Simulation summary

r2SCAN predicts that the ScHfN2(11-20) surface (R-3m) (4.8-Å-thick slab) has a work function of 2.9 eV. r2SCAN predicts that the WNi8(001) surface (I4/mmm) (7.1-Å-thick slab) has a work function of 4.9 eV. r²SCAN+D3(BJ) gives the MgAg3Ga3(10-11) surface (R-3) (12.2-Å-thick slab) a work function of 4.2 eV. r2SCAN gives the V4AuAlC2(11-20) surface (P-6m2) (4.3-Å-thick slab) a work function of 4.3 eV. r2SCAN gives the Sc4NiCu2Ga(11-20) surface (R-3m) (9.1-Å-thick slab) a work function of 3.6 eV. GAM gives the (110) surface of Ge3Te4 (C2/m) (11.4 Å film) a work function of 4.6 eV. HSE06 predicts that a (10-10) slab of Ti4Nb3Pt2 (slab thickness of about 8 Å, indexed in the ordered cell, Pt atoms nearest the surface replaced with Ni) (remark: doubtful) has a work function of 3.8 eV. r2SCAN gives a (11-20) slab of CsPtF6 (slab thickness of about 8 Å, indexed in the ordered cell, F atoms nearest the surface replaced with Br) a work function of 6.5 eV. r²SCAN+SOC predicts that Se(Sb) in a sheet of GeSbTe3 (1 in every 8 substituted) has a work function of 5.0 eV. r2SCAN predicts that a (101) slab of Au2In (roughly 9 Å in thickness, outermost In sites occupied by Cu) has a work function of 5.2 eV. optB88-vdW predicts that a (001) slab of SrIr4Ga2Ge4 (slab thickness of about 9 Å, indexed in the ordered cell, Ge atoms nearest the surface replaced with Pb) has a work function of 4.3 eV. LDA predicts that the CaYPd4Al2(11-20) surface (P-6m2) (10.8-Å-thick slab) has a work function of 4.1 eV. r2SCAN predicts that a (100) slab of BaCoSi2 (slab thickness of about 10 Å, indexed in the ordered cell, Ba atoms nearest the surface replaced with La) has a work function of 3.6 eV. LDA predicts that the Sc2PdSi2(100) surface (P4/mbm) (12.6-Å-thick slab) has a work function of 3.8 eV. HSE06 predicts that the TiFe2Si(110) surface (Fm-3m) (8.0-Å-thick slab) has a work function of 4.2 eV. PBEsol predicts that the (010) surface of CaLa2Ni4Ga2 (C2/m) (4.1 Å film) has a work function of 2.7 eV. PBEsol predicts that a (110)-oriented surface of potassium hexabromoosmate(IV) (K2OsBr6) (C2/m) (11.7-Å-thick slab) has a work function of 5.2 eV. r2SCAN gives a (110) film of Ir4Zn5 (about 11 Å thick ({100} on the underlying cubic axes), with Ga for the outermost Zn) a work function of 5.0 eV. r2SCAN gives the TaNi7As2(100) surface (I4/mmm) (7.3-Å-thick slab) a work function of 4.6 eV. LDA gives a (100) slab of SrCo2Ga2 (roughly 10 Å in thickness, outermost Ga sites occupied by Sn) a work function of 3.5 eV. AM05 predicts that the Ag4Zn(110) surface (C2/m) (10.2-Å-thick slab) has a work function of 3.8 eV. r2SCAN predicts that the YZn2Ga2(100) surface (I4/mmm) (6.1-Å-thick slab) has a work function of 4.3 eV. HSE06 gives a (110) film of HfPd2Sn (about 9 Å thick, with Mg for the outermost Hf) a work function of 4.4 eV. r2SCAN gives the (0001) surface of Pd2Sn4Sb (R-3m) (9.5 Å film) a work function of 4.2 eV. vdW-DF-C09 predicts that a (0001) slab of Ta5Mo2 (thickness ≈ 13 Å, indexed as {111} in the underlying cubic cell, W substituted for the outermost Ta) has a work function of 3.8 eV. r2SCAN predicts that a (10-10) slab of Ni6Zn2Ge (slab thickness of about 12 Å, indexed in the ordered cell, Ni atoms nearest the surface replaced with Au) has a work function of 5.1 eV. r2SCAN predicts that the (110) surface of Mg2RhAu (Fm-3m) (6.7 Å film) has a work function of 4.2 eV. r²SCAN+rVV10 gives the (11-20) surface of NiAgCu2Al6 (P3m1) (4.1 Å film) a work function of 4.6 eV. HSE06 gives the (010) surface of Ti3Ir2CuGaAl2 (Amm2) (6.2 Å film) a work function of 4.6 eV. PBEsol gives a (110) slab of Zr2TiCu (roughly 11 Å in thickness, outermost Cu sites occupied by Ag) a work function of 4.0 eV. HSE06 gives the MgB(11-20) surface (R-3m) (7.8-Å-thick slab) a work function of 4.0 eV. PBEsol predicts that the (001) surface of La9Ga4 (I4/m) (7.6 Å film) has a work function of 3.0 eV.